Computed values

Compound, Space group, Method, Result
Pd3Pt3Cu2, Pmmm, r²SCAN, density of states at the Fermi level 0.89 per eV per atom
triclinic C26H24N2O4, No. 2, r2SCAN+rVV10, ΔE(VB1–VB2) 0.07 eV
tetragonal Ag1 Al6 Ba1, No. 123, r²SCAN, elastic constant C11 111 GPa; elastic constant C12 20.6 GPa; elastic constant C13 48.2 GPa; elastic constant C33 127 GPa; elastic constant C44 39.1 GPa; elastic constant C66 29.9 GPa
monoclinic Ca3 Mg1 Zn3, No. 11, r²SCAN, per-atom electron population of the occupied Zn(3d) states 10; centre of gravity of the occupied Zn 3d states with respect to the Fermi energy -7.39 eV